According to RPBE ΔSCF on r²SCAN+rVV10 geometries, a surface Mo atom (bonded to 10 Mo, and to Ta and Cl of the adsorbate; level with the adsorbate-free surface's top heavy atom; one of 2 alike) beside the adsorbed product of the step TaCl5 → TaCl4* + Cl* on adsorbate-free Mo (110) facet (coverage 0.89 per nm²) (remark: its lab check passed, but had no case like this; the product may have lower forms) has a core-level Mo 3d5/2 binding energy (from the Fermi level, calibrated to one measured line) of 227.57 eV and a core-level Mo 3d5/2 binding-energy shift (relative to the substrate's own line) of -0.33 eV.

At the B3LYP-D4/C-PCM level, the intermediate in the aqueous cleavage of the Ge-F bond of [GeF4-F]⁻ by OH⁻ (3 further explicit waters, etchant at 1 mol/L, associative path; at this point: adduct) (remark: continuum solvation is poor at so high a charge) shows a Ge-F distance (bond to the leaving group) of 1.863 Å, a Ge-O distance (new bond) of 1.858 Å and an angle between the new bond and the bond to the leaving group of 91 degrees.

At the B2GP-PLYP-D3(BJ)//ωB97X-D3(BJ) level, gaseous FeF(CO)2 (name: dicarbonylfluoroiron) (remark: not checked against measurements; spin-contaminated) shows an anion vertical detachment energy of 2.22 eV.

According to DFT (r2SCAN), polar orthorhombic (Pca21) Hf0.5Zr0.5O2 with Ge on 6.25% of the cation sites ((001) film at +1% biaxial strain, one quasi-random Hf15Zr15Ge2O64 cell, uniform polarization reversal through the tetragonal structure) (remark: not checked against measurements; the tetragonal structure is distorted) has an energy of the reversed state relative to the start, with the dopants left in place of 8.6 meV per formula unit and a spontaneous polarization (half the charge switched along c) of 37.3 μC/cm².

According to r²SCAN+rVV10 on rescaled rev-vdW-DF2 geometries, a single hafnium solute atom on a substitutional site 2.1 Å below the (111) surface of copper (remark: the same calculation in rev-vdW-DF2 missed its lab check on pure metals) has a substitution energy (Hf taken from solid Hf, Cu returned to solid Cu) of 0.35 eV and a segregation energy (from the like site 4.1 Å deep, negative if this site is favored) of -0.11 eV.

At the DFT (LDA) level, vacancy-compensated HfO$_{2}$:Y (space group Pca21, 6.25 at.% Y on a cation basis, 1.56% of O sites empty, dopants filling neighboring cation planes ⊥ c in turn) (stress-free, Hf30Y2O63 cell) (remark: not checked against measurements) shows a Hill bulk modulus of 231 GPa and a Hill shear modulus of 111 GPa.

At the hybrid DFT (HSE06) level, Y on La's site in hexagonal La2O3 (P-3m1) (in its lowest form at each charge) (remark: not checked against measurements) shows a lowest principal value of the elastic dipole (positive if it expands the crystal) (charge 0) of -6.3 eV, a middle principal value of the elastic dipole (positive if it expands the crystal) (charge 0) of -6.3 eV and a highest principal value of the elastic dipole (positive if it expands the crystal) (charge 0) of -4.4 eV.

According to RPBE//rev-vdW-DF2, the reaction Pt(MeCp)(CH3)3* → Pt(MeCp)(CH3)2* + CH3* on Si-terminated PtSi(011) (axes b < a < c) precovered with 3.8 N(CH3)2 per nm² (1.58 nm² cell) (remark: the reactant is unbound in this method, so this means little) has an activation barrier from the adsorbed reactant of 1.64 eV.

According to r²SCAN with a full core hole, an O atom (neighbours Ga at 1.91 Å (which has 4 O), Ga at 1.94 Å (4 O), In at 2.20 Å (5 O), Zn at 2.24 Å (4 O); 3.59 Å from the defect) at an O vacancy (charge 0; the missing O was bonded to 1 In, 1 Ga and 2 Zn; nearest metals Ga at 1.7 Å, Zn at 1.8 Å, Zn at 2.3 Å, In at 2.4 Å and Zn at 3.2 Å) in InGaZnO$_{4}$ in the amorphous state (remark: such values missed their lab check; a learned potential made the glass) has a shift of the onset of the O K-edge absorption (relative to the same atom without the defect) of 0.31 eV and a shift of the centroid of the O K-edge absorption (relative to the same atom without the defect) of -0.15 eV.

According to transition-state theory on rev-vdW-DF2//r²SCAN+rVV10, the reaction C5H7O2* + H2O → Hacac + OH* at a full inhibitor layer of acetylacetone (enol) (bound by Hacac + OH* → C5H7O2* + H2O; 3.1 per nm²) on OH-terminated amorphous Ta$_{2}$O$_{5}$ (4.7 OH nm⁻²) (1.27 nm² cell, gas at 10 Pa) (remark: r2SCAN+rVV10 missed its lab check on layers' densities and losses; one patch of a glass that a learned potential made; the slab has a lower form; with estimated vibrations) has a Arrhenius activation energy of desorption of the gaseous product (250 °C) of 1.11 eV and a log10 of the rate constant of desorption of the gaseous product in s⁻¹ (250 °C) of 8.9.

At the r²SCAN with semicore states level, a Zn atom (bonded to 4 O at 1.93 to 2.20 Å) in amorphous Ga-Zn oxide (Ga:Zn = 1:2) (defect-free, quenched sample 2) (remark: such values missed their lab check; a learned potential made the glass) shows a quadrupole coupling C_Q of ⁶⁷Zn of 31.7 MHz.

At the r²SCAN+rVV10 level, a cobalt film strained to the in-plane lattice constant of bare cubic TaN(100) (remark: this method missed its lab check on wetting; depends on the slab's thickness, as the crystal is unstable; includes a change of the substrate itself; a soft, vacancy-free slab, unlike the real crystal; the slab's layers can slide, which moves energies by 0.2 eV) shows a binding energy per atom of the first monolayer against free atoms (positive if bound) of 4.29 eV.

According to r²SCAN+rVV10, AlCl3 at the mono-Cl-terminated Ge(111) surface, one Cl per topmost Ge (coverage 0.80 × 10¹⁴ cm⁻², molecular state) has a net Bader charge on the adsorbate of 0.02 e and a vacuum level shift on adsorption of 0.55 eV.

According to DFT (r2SCAN), RuAl (Pm$\bar{3}$m) (in compression along [110], other stresses relaxed) (remark: run without spin, though a magnetic state lies lower at the highest stress; past the first instability in r2SCAN) has a true compressive stress (at 12% compressive strain) of 36.2 GPa, a true compressive stress (at 14% compressive strain) of 37.5 GPa, a true compressive stress (at 15% compressive strain) of 37.3 GPa and a true compressive stress (at 16% compressive strain) of 35.2 GPa.

According to HSE06 on r²SCAN geometries, an O atom (bonded to 4 In; 2.89 Å from the defect) at an O vacancy holding one H (charge +1; as H on metal; the missing O was bonded to 1 In and 3 Zn; nearest metals Zn at 1.7 Å, In at 2.2 Å, Zn at 2.4 Å, Zn at 2.5 Å and In at 3.3 Å) in a-In-Zn-O (cation ratio In:Zn = 1:1) (remark: such values missed their lab check; a learned potential made the glass) has a quadrupole coupling C_Q of ¹⁷O of -2.20 MHz.

At the scalar-relativistic LDA level, a two-atom system of uncharged Kr and I in free space (lowest electronic state found, head-on collision, by centre-of-mass energy) (remark: not checked against measurements) shows a distance of closest approach (at 1000 eV) of 0.691 Å and a distance of closest approach (at 3000 eV) of 0.4846 Å.

At the transition-state theory on r²SCAN+rVV10 level, the reaction HfCl4 → HfCl3* + Cl* at a full inhibitor layer of butylphosphonic acid (bound by BuPO3H2 → PC4H10O3* + ½ H2; 5.4 per nm²), less one molecule per cell, on bare W(110) (1.48 nm² cell, gas at 10 Pa) (remark: not checked against measurements; from a constrained structure, not a true saddle; the inhibitors move aside, over an unknown barrier; the product can fall back, so it assumes a further step that takes 1 s; the reference layer relaxed to a lower form; the top may be a constrained point on the way into the layer; with estimated vibrations) shows a log10 of the net rate per site in s⁻¹, ignoring competing reactions (150 °C) of -5.4, a log10 of the net rate per site in s⁻¹, ignoring competing reactions (250 °C) of -6.8 and a log10 of the net rate per site in s⁻¹, ignoring competing reactions (350 °C) of -7.9.

At the r²SCAN-D4/SMD//B3LYP-D4 level, the aqueous cleavage of the Si-C bond of Si(OH)3-CH2Cl (a cluster model of a low-k film, as made or after a plasma) by OH⁻ (3 further explicit waters, etchant at 1 mol/L, associative path) (remark: this method missed its lab check) shows a Gibbs energy barrier at 25 °C (largest rise from the reactants or any minimum reached first) of 97.9 kJ/mol and a log10 of the Eyring rate per bond in s⁻¹ (25 °C, 1 mol/L of etchant) of -4.4.

At the HSE06-D3(BJ)//r²SCAN+rVV10 level, the etch step *AlCl + *OH + HF(g) + HF(g) → *AlCl-F + HF(g) + H2O(g) (HF turning OH into H2O, with a second HF as the proton's relay) on chlorinated (0001) face of α-phase Al$_{2}$O$_{3}$ with surface densities of 5.1 nm⁻² for terminal Cl and 5.1 nm⁻² for μ-OH (1.37 nm² cell) (remark: not checked against measurements) shows an activation barrier (from the adsorbed state) of 1.47 eV and a transition-state energy (relative to the separated reactants) of 0.63 eV.

At the rev-vdW-DF2 level, c-[C(CHC)CCCHCHCH]* → CCHCHCHC(C)CHC* on Ru(0001) (remark: not checked against measurements) shows a reaction energy (each species adsorbed separately) of -0.30 eV.

According to transition-state theory on optB88-vdW//r²SCAN+rVV10 (no better than guessing on published processes), the initial uptake of RuO4 after the inhibitor bis(dimethylamino)dimethylsilane (100 Pa; a layer with a one-molecule gap in each cell wherever it stays, which leaves SiOCH with none) on clean Cu(111) vs. SiOCH modelled as methylated a-SiO$_{2}$ with 2.8 Si-CH$_{3}$/nm² and 1.4 OH/nm² (precursor at 10 Pa) (remark: r2SCAN+rVV10 missed its lab check on sticking probabilities; first steps on ideal surfaces, not a film's selectivity; one patch of a glass that a learned potential made; the slab may have a lower form; this approach missed its lab check on selectivity; uptake on Cu(111) may be too high; uptake on SiOCH may be too low) has a log10 of the uptake rate on Cu(111) over that on SiOCH (150 °C) of 12.0, a log10 of the uptake rate on Cu(111) over that on SiOCH (250 °C) of 10.5 and a log10 of the uptake rate on Cu(111) over that on SiOCH (350 °C) of 9.5.

At the scalar-relativistic r²SCAN level, a two-atom system of uncharged As and Tc in free space (lowest electronic state found) shows a highest occupied orbital energy (2.2 Å apart) of -4.18 eV.

According to HSE06 ΔSCF on r²SCAN geometries, the N–P complex (N$_{O}$–P$_{Si}$) in α-quartz SiO$_{2}$ (charge 0, atom: N with 1 P at 1.52 Å and 1 Si at 1.65 Å, part of the defect) (remark: such values missed their lab check) has a core-level N 1s binding-energy shift (relative to N on O's site at charge -1) of 2.53 eV.

At the r²SCAN+rVV10 level, polar orthorhombic Hf$_{0.5}$Zr$_{0.5}$O$_{2}$ (space group 29) with cation-site Y at 12.5% and compensating O vacancies on 3.12% of the O sublattice ((111) film at 0% biaxial strain, one quasi-random Hf14Zr14Y4O62 cell, single domain, axis 1 the long one and 3 along the polarization as counted from fluorite) (remark: not checked against measurements) shows an elastic constant C11 of 337 GPa, an elastic constant C22 of 383 GPa, an elastic constant C33 of 387 GPa, an elastic constant C23 of 133 GPa, an elastic constant C13 of 115 GPa and an elastic constant C12 of 145 GPa.

According to transition-state theory on ωB97M-V//r²SCAN+rVV10, tetrakis(dimethylamido)hafnium adsorbed on a full inhibitor layer of acetic acid (bound by AcOH + NH2* → C2H3O2* + NH3; 4.3 per nm²) on amorphous Si3N4 with 4.3 NH2 and 4.3 NH per nm² (1.16 nm² cell) (remark: not checked against measurements; one patch of a glass that a learned potential made; the slab has a lower form; with estimated vibrations) has a Arrhenius activation energy of molecular desorption (250 °C) of 0.87 eV, a log10 of the rate constant of molecular desorption in s⁻¹ (150 °C) of 8.7, a log10 of the rate constant of molecular desorption in s⁻¹ (250 °C) of 10.7 and a log10 of the rate constant of molecular desorption in s⁻¹ (350 °C) of 12.1.

According to ωB97X-D3(BJ), gaseous SiH2ICH2CH3 has a dipole moment of 2.01 D.

According to rev-vdW-DF2, Si$_{3}$H$_{8}$(a) + Cl(a) → SiH$_{3}$SiH$_{2}$SiH$_{2}$(a) + HCl(a) on tetragonal MoSi$_{2}$(112) (Si-terminated) has a Si-H distance in the transition state (breaking bond) of 1.80 Å, a H-Cl distance in the transition state (forming bond) of 1.70 Å, a magnitude of the transition state's imaginary frequency (rigid slab) of 821 cm-1, a net Bader charge on the adsorbate in the transition state of -0.40 e and a zero-point correction to the forward barrier of -0.11 eV.

According to ωB97M-V//ωB97X-D3(BJ), gaseous SeBr (name: selenium monobromide) has a Se 4p share of the extra electron's orbital in the relaxed anion of 89 %, a Br 4p share of the extra electron's orbital in the relaxed anion of 10 % and a root-mean-square radius of the extra electron's orbital in the relaxed anion of 1.7 Å.

According to DFT (r2SCAN), a-In-Zn-O (In:Zn = 1:3) containing an O_i defect (at a site where it rests at charge 0 as a peroxide ion, with O bonded to Zn at 1.95 Å, In at 2.21 Å, and O bonded to Zn at 1.95 Å, Zn at 2.06 Å) (remark: a learned potential made the glass; not checked against measurements, and a related check on crystals missed; the RPA puts such levels lower in energy; one site in one model; includes a lasting rearrangement of the glass) has a transition level below conduction band (0/-2) of 0.14 eV.

At the optB88-vdW//rev-vdW-DF2 level, the reaction H2O* + Cl* → HCl* + OH* on Al-terminated Al3Ta(110) (remark: the same calculation in rev-vdW-DF2 missed its lab check; a lower minimum lies just before the saddle) shows an activation barrier from the separately adsorbed reactants of 0.45 eV.

According to HSE06 on r²SCAN geometries, an O atom (bonded to 3 In and 1 Ga; 3.72 Å from the defect) at interstitial H (charge -1; as a hydroxyl; nearest metals Ga at 2.6 Å, In at 2.6 Å, In at 2.6 Å, In at 2.7 Å and In at 3.2 Å) in a-In-Ga-O (cation ratio In:Ga = 1:1) (remark: such values missed their lab check; a learned potential made the glass; it may ionize in a larger cell; metals trap two of the electrons, and in HSE06 such forms are almost never as stable as charge +1) has a quadrupole coupling C_Q of ¹⁷O of 2.45 MHz.

At the ωB97X-D3(BJ) level, gaseous Hf(OMe)3⁻ (singlet, anion of: trimethoxohafnium) shows a Hf-O distance (center to ligand) of 1.955 Å and a O-Hf-O angle of 120 degrees.